With revTPSS, we obtain for Cs2Pb2I3Br3 in Pmc21 (remark: doubtful: it includes the strain energy of another functional's geometry) an E_mix (ref. CsPbBr3 and CsPbI3, both Pnma) of 10.85 meV/atom.